Calculated properties

formula; case; method; remark; result
β-Si3N4(0001) slab carrying 6.0 OH and 6.0 NH surface groups per nm²; reaction O-H* + HfCp(NMe2)3 → O-Hf(C5H5)(NMe2)2* + HNMe2 (HfCp(NMe2)3 = (cyclopentadienyl)tris(dimethylamido)hafnium), cell footprint 1.50 nm²; rev-vdW-DF2//r2SCAN+rVV10; "not checked against measurements; the gaseous product is hardly bound there; the slab has a lower form"; reaction energy to the adsorbed products, relative to the separated reactants -1.24 eV
cleavage of SiH3CH3* into CH3* and SiH3* on δ-Ni2Si(100) terminated by Ni (axis convention b < a < c); -; RPBE//rev-vdW-DF2; not checked against measurements; reaction energy with each species adsorbed separately 0.16 eV
reaction IrO(hfac)* → Ir(hfac)* + O* on Ir(111); hfac: hexafluoroacetylacetonate; r2SCAN+rVV10//rev-vdW-DF2; this method puts whole depositions too far uphill; reaction energy with each species adsorbed separately 0.26 eV
CH2C* → CH2* + C* on Mo(110); -; r2SCAN+rVV10//rev-vdW-DF2; not checked against measurements; reaction energy with each species adsorbed separately -0.28 eV
the reaction Ru(EtCp)* → Ru(cyclo[C(CHCH3)CHCHCHCH])* + H* on Ru/Si-terminated CsCl-type RuSi(110); -; rev-vdW-DF2; this method puts whole depositions too far uphill; reaction energy with each species adsorbed separately 0.49 eV
Si0.5Ge0.5(100)-(2×1), with one H on each dimer atom; etch step (*Si)2(*SiH)GeH + H(g) → (*Si)2GeH2 + *SiH• (H• breaking the Ge-Si dimer bond, from the Ge side), site with one Ge atom initially bonded to one H (1.54 Å) and three Si (2.40, 2.41, 2.44 Å), 1.22 nm² surface cell; RPBE//r2SCAN+rVV10; "not checked against measurements; one random arrangement of the alloy"; reaction energy with the separated reactants as the zero of energy -0.94 eV
C2H4* → CH2CH* + H* on the Mo/N-terminated β-Mo2N(001) surface; -; RPBE//rev-vdW-DF2; not checked against measurements; reaction energy with each species adsorbed separately 0.08 eV
the reaction SiICH2CHCH2* → CH2CHCH2* + SiI* on Si-terminated IrSi(011) (axes b < a < c); -; rev-vdW-DF2; "not checked against measurements; an adsorbate has partly split"; reaction energy with each species adsorbed separately 0.26 eV
Al(CH3CH(CH2)CH3)3 + TiF4 → Al(CH3CH(CH2)CH3)3F + TiF3 (all species adsorbed, γ-TiAl(110), Al termination); -; RPBE//rev-vdW-DF2; "this method puts whole depositions too far uphill; may include the slab's own magnetism"; reaction energy with each species adsorbed separately -0.01 eV
dissociation step *Co(CH3)Cl → *CoCl + *CH3 on the (0001) facet of Co; -; RPBE//rev-vdW-DF2; this method puts whole depositions too far uphill; reaction energy with each species adsorbed separately -0.19 eV
surface dissociation step CH3CH(CH3)NCHCHNC(CH3)CH3* + * → CH3CH(CH3)NCHCHNC(CH2)CH3* + H* on Ni/Si-terminated NiSi(111); -; rev-vdW-DF2; "not checked against measurements; the surface itself rearranges"; reaction energy with each species adsorbed separately -0.84 eV
reaction Si(CH3)(N(C(CH3)(NCH3))(CH3))* → Me-amd* + SiCH3* on Ru(0001); Me-amd: N,N'-dimethylacetamidinate; optB88-vdW//rev-vdW-DF2; not checked against measurements; reaction energy with each species adsorbed separately -0.22 eV
the reaction CH3OH* → CH3O* + H* on Si-terminated hexagonal MoSi2(10-11); -; rev-vdW-DF2; not checked against measurements; reaction energy with each species adsorbed separately -1.17 eV
the reaction Rh(acac)(CO)2* + H* → Rh(CO)2* + Hacac* on Rh(211); Hacac: acetylacetone (enol), acac: acetylacetonate; RPBE//rev-vdW-DF2; this method puts whole depositions too far uphill; reaction energy with each species adsorbed separately -0.16 eV
the reaction HCHO* → CH2* + O* on Pt(111); -; RPBE//rev-vdW-DF2; not checked against measurements; reaction energy with each species adsorbed separately 0.25 eV
clean Si(001)-2×1 at an in-plane strain of −1.5%; "reaction Bi (second layer) + Si (top layer) → Bi (top layer) + Si (second layer) (direct exchange between the top two layers; the two bonded atoms swap places directly, with no adatom or vacancy to help), cell cross-section 2.29 nm² parallel to the surface"; HSE06-D3(BJ)//r2SCAN+rVV10; "not checked against measurements; its electronic state is in doubt"; E_rxn -1.61 eV